Calculated properties

With HSE06 at r2SCAN's lattice, we obtain for a substitutional boron impurity (BSi) in diamond cubic elemental silicon (charge -1, Td symmetry, local vibrational mode: the only one, 3-fold degenerate) a harmonic wavenumber for a supercell of 64 lattice sites with single-k-point sampling of 629 1/cm.
With ωB97X-D3(BJ), we obtain for gaseous OF2⁺ (doublet, cation of: oxygen difluoride) an ω_1 (harmonic, 3 modes in ascending order) of 602 1/cm, an ω_2 (harmonic, 3 modes in ascending order) of 1076 1/cm and an ω_3 (harmonic, 3 modes in ascending order) of 1190 1/cm.
Calculations on a pair made of interstitial nitrogen and gallium-site silicon (N_i–Si_Ga) in wurtzite gallium(III) nitride (charge 0, Cs symmetry, local vibrational mode: the 2nd highest of 11) with PBEsol at r2SCAN's lattice yield a harmonic wavenumber of 946 1/cm.
With HSE06 at r2SCAN's lattice, we obtain for Zr on In's site next to interstitial O in bixbyite In2O3 (space group Ia-3) (charge +1, C1 symmetry, local vibrational mode: the highest of 2, mainly a stretch of O-O) (remark: its lab check passed, but had no case like this) a harmonic wavenumber of 1006 1/cm.
Calculations on a pair made of an interstitial hydrogen atom and an oxygen vacancy defect (H_i–Vac_O) in hafnium dioxide (HfO2) (space group No. 29) (charge +1, at a 3-fold site of O, C1 symmetry, local vibrational mode: the highest of 3) with DFT (r2SCAN) (remark: the H fills the vacancy) yield a harmonic wavenumber of 1311 1/cm and a harmonic frequency with the defect's H replaced by D of 941 1/cm.
With r2SCAN+rVV10, we obtain for the band of the antisymmetric Si-O stretch of OH bonded to Si (mixed with the motion of the slab's own bonds; one mode per cell) on amorphous SiO2 with 2.1 OSiMe3 and 2.1 OH per nm² (1.5 nm² cell) (remark: such values missed their lab check in r2SCAN+rVV10; one small patch, and a learned potential made the glass) a harmonic wavenumber of 1054 1/cm and a harmonic vibrational frequency upon H-to-D isotopic substitution of 1019 1/cm.
With DFT (PBEsol), we obtain for the band of the bend of CH bonded to two C and Hf (the 5th highest in wavenumber of 5 such; 3 modes per cell) at the reacting site after the step N-H* + HfCp(NMe2)3 → N-Hf(C5H5)(NMe2)2* + HNMe2 on β-Si3N4(0001) covered with NH2 (6.0 nm⁻²) and NH (6.0 nm⁻²) (1.5 nm² cell) (remark: such values missed their lab check in r2SCAN+rVV10; the product may have lower forms) an intensity-weighted ⟨ν̃_harm⟩ of 786 1/cm.
With DFT (PBEsol), we obtain for the band of the up-and-down vibration of H bonded to three Ru (one mode per cell) at the reacting site before the step NMe2* + H* → HNMe2 (earlier: HNMe2 dissociates at a bond to H) on bare Ru(0001) (1.0 nm² cell) (remark: such values missed their lab check in r2SCAN+rVV10) a harmonic wavenumber of 1122 1/cm.
With ωB97X-D3(BJ), we obtain for gaseous InHCl2⁻ (doublet, anion of: dichlorohydridoindium) an ω_1 (harmonic, 6 modes in ascending order) of 89 1/cm, an ω_2 (harmonic, 6 modes in ascending order) of 275 1/cm, an ω_3 (harmonic, 6 modes in ascending order) of 281 1/cm, an ω_4 (harmonic, 6 modes in ascending order) of 444 1/cm, an ω_5 (harmonic, 6 modes in ascending order) of 453 1/cm and an ω_6 (harmonic, 6 modes in ascending order) of 1579 1/cm.
With PBEsol at r2SCAN's lattice, we obtain for a pair made of zirconium-site magnesium and oxygen-site carbon (MgZr–CO) in monoclinic zirconium oxide (charge +4, at a 3-fold site of O, C1 symmetry, local vibrational mode: the 2nd highest of 3) (remark: its lab check passed, but had no case like this) a harmonic wavenumber of 1422 1/cm.
Calculations on an interstitial hydrogen atom (H_i) in cubic indium(III) phosphide (space group No. 216) (charge +1, C3v symmetry, local vibrational mode: the highest of 4 found about its light atoms, mainly a stretch of P-H) with DFT (r2SCAN) (remark: further local modes may be missing) yield a harmonic wavenumber of 2356 1/cm, a harmonic wavenumber for a supercell of 64 lattice sites with single-k-point sampling of 2370 1/cm and a harmonic frequency with the defect's H replaced by D of 1689 1/cm.
With ωB97X-D3(BJ), we obtain for gaseous CBr3 (name: tribromomethyl radical) an ω_1 (harmonic, 6 modes in ascending order) of 163 1/cm, an ω_2 (harmonic, 6 modes in ascending order) of 163 1/cm, an ω_3 (harmonic, 6 modes in ascending order) of 214 1/cm, an ω_4 (harmonic, 6 modes in ascending order) of 323 1/cm, an ω_5 (harmonic, 6 modes in ascending order) of 845 1/cm and an ω_6 (harmonic, 6 modes in ascending order) of 846 1/cm.
Calculations on the band of the wag of NH2 bonded to Al and Hf (mixed with the twist of NH2 bonded to Al and Hf; one mode per cell) at the reacting site after the step N-H* + HfCl4 → N-HfCl3* + HCl on (NH2 + H)/AlN(10-10) at full coverage (one NH2 atop each surface Al, one H atop each surface N) (0.9 nm² cell) with rev-vdW-DF2 (remark: the product may have lower forms) yield a harmonic wavenumber of 865 1/cm.
Calculations on the band of the Si-H stretch of SiH bonded to three C (the lower in wavenumber of 2 such; one mode per cell) at the reacting site before the step SiH4(g) → SiH3* + H* (at two bonded surface atoms (bare Si and bare C)) on otherwise H-covered 4H-SiC(11-20) (1.1 nm² cell) with r2SCAN+rVV10 yield a harmonic wavenumber of 2136 1/cm, an anharmonic frequency (Morse estimate) of 2055 1/cm and a harmonic vibrational frequency upon H-to-D isotopic substitution of 1536 1/cm.
Calculations on a pair made of interstitial oxygen and an interstitial hydrogen atom (O_i–H_i) in alpha-aluminium oxide (charge +1, C1 symmetry, local vibrational mode: the 3rd highest of 4, a bend or wag of H across its bond to O) with RPBE at r2SCAN's lattice yield a harmonic wavenumber for a supercell of 80 lattice sites with single-k-point sampling of 1197 1/cm.
Calculations on the band of the bend of NH bonded to three Ti (the highest in wavenumber of 3 such; 3 modes per cell) on TiN(111), with a full layer of NH in the places of the next N (0.9 nm² cell) with rev-vdW-DF2 (remark: such values missed their lab check in r2SCAN+rVV10; an idealized termination) yield an intensity-weighted ⟨ν̃_harm⟩ of 679 1/cm.
Calculations on interstitial H next to interstitial H in hexagonal La2O3 (space group P-3m1) (charge +2, at a 4-fold site of O, C1 but nearly Cs symmetry, local vibrational mode: the 3rd highest of 6, a bend or wag of H across its bond to O) with HSE06 at r2SCAN's lattice yield a harmonic wavenumber of 1194 1/cm.
Calculations on gaseous AsCl3⁻ (doublet, anion of: arsenic trichloride) with ωB97X-D3(BJ) yield an ω_1 (harmonic, 6 modes in ascending order) of 36 1/cm, an ω_2 (harmonic, 6 modes in ascending order) of 104 1/cm, an ω_3 (harmonic, 6 modes in ascending order) of 156 1/cm, an ω_4 (harmonic, 6 modes in ascending order) of 202 1/cm, an ω_5 (harmonic, 6 modes in ascending order) of 243 1/cm and an ω_6 (harmonic, 6 modes in ascending order) of 398 1/cm.
Calculations on interstitial oxygen (O_i) in wurtzite zinc(II) oxide (charge 0, C1 but nearly Cs symmetry, local vibrational mode: the highest of 4, mainly a stretch of O-O) with RPBE at r2SCAN's lattice (remark: its lab check passed, but had no case like this) yield a harmonic wavenumber of 910 1/cm.
Calculations on a pair made of an interstitial oxygen atom and an interstitial fluorine atom (O_i–F_i) in zincblende SiGe (an ordered alloy, charge -1, Cs symmetry, local vibrational mode: the 6th highest of 7 found about its light atoms, in a phonon gap) with DFT (r2SCAN) (remark: its lab check passed, but had no case like this; the defect has a further local mode, which wasn't calculated) yield a harmonic wavenumber of 253 1/cm and a harmonic wavenumber after ¹⁶O → ¹⁸O isotopic substitution of the defect's oxygen of 252 1/cm.
Calculations on the band of the bend of CH bonded to two C (the 5th highest in wavenumber of 8 such; 2 modes per cell) at the reacting site after the step aniline → NHPh* + H* (aniline dissociates at a bond to H) on pristine Cu(111) (0.9 nm² cell) with r2SCAN+rVV10 (remark: such values missed their lab check in r2SCAN+rVV10; the product may have lower forms) yield an intensity-weighted ⟨ν̃_harm⟩ of 961 1/cm and a harmonic vibrational frequency upon H-to-D isotopic substitution of 780 1/cm.
With rev-vdW-DF2, we obtain for the band of the Si-Ge stretch of GeH3 bonded to Si (mixed with the motion of the slab's own bonds; one mode per cell) at the reacting site after the step GeH4(g) → GeH3* + H* (at the two atoms of one dimer (bare Si and bare Si)) on clean Si0.25Ge0.75(001)-2×1 (2.5 nm² cell) (remark: the product may have lower forms) a harmonic wavenumber of 402 1/cm.
With PBEsol at r2SCAN's lattice, we obtain for a pair made of interstitial oxygen and an interstitial hydrogen atom (O_i–H_i) in hafnium zirconate (HfZrO4) (space group No. 7) (polar orthorhombic phase, Hf and Zr in alternate (001) planes, charge -3, C1 symmetry, local vibrational mode: the 3rd highest of 4) a harmonic wavenumber for a supercell of 96 lattice sites with single-k-point sampling of 974 1/cm.
Calculations on gaseous CBrI⁺ (doublet, cation of: bromoiodomethylene) with ωB97X-D3(BJ) yield an ω_1 (harmonic, 3 modes in ascending order) of 180 1/cm, an ω_2 (harmonic, 3 modes in ascending order) of 499 1/cm and an ω_3 (harmonic, 3 modes in ascending order) of 1046 1/cm.
With DFT (PBEsol), we obtain for the band of the antisymmetric Ga-O stretch of OH bonded to two Ga (mixed with the skeletal bend at OH bonded to two Ga; Ga-O stretch of OH bonded to Ga; 8 modes per cell) on OH-covered β-Ga2O3(010) with 5.8 terminal OH nm⁻² and 5.8 bridging OH nm⁻² (1.4 nm² cell) (remark: such values missed their lab check in r2SCAN+rVV10; less sure, as it couples to atoms that were held) an intensity-weighted ⟨ν̃_harm⟩ of 574 1/cm.
With ωB97X-D3(BJ), we obtain for gaseous TeS2⁺ (doublet, rearranged, cation of: tellurium disulfide) an ω_1 (harmonic, 3 modes in ascending order) of 301 1/cm, an ω_2 (harmonic, 3 modes in ascending order) of 366 1/cm and an ω_3 (harmonic, 3 modes in ascending order) of 567 1/cm.
Calculations on gaseous GaBr2I (name: dibromoiodogallium) with ωB97X-D3(BJ) yield an ω_1 (harmonic, 6 modes in ascending order) of 70 1/cm, an ω_2 (harmonic, 6 modes in ascending order) of 80 1/cm, an ω_3 (harmonic, 6 modes in ascending order) of 108 1/cm, an ω_4 (harmonic, 6 modes in ascending order) of 213 1/cm, an ω_5 (harmonic, 6 modes in ascending order) of 342 1/cm and an ω_6 (harmonic, 6 modes in ascending order) of 362 1/cm.
With r2SCAN+rVV10, we obtain for the band of the rock of SiH2 bonded to two Ge (2 modes per cell) at the reacting site before the step H* + H* → H2(g) (with both atoms from the first of two neighbouring top atoms that aren't dimerised (SiH-H and SiH-H); each site atom also has an outer H) on H-covered Ge(001)-2×1, with its top layer of Si (2.6 nm² cell) an intensity-weighted ⟨ν̃_harm⟩ of 367 1/cm and a harmonic vibrational frequency upon H-to-D isotopic substitution of 292 1/cm.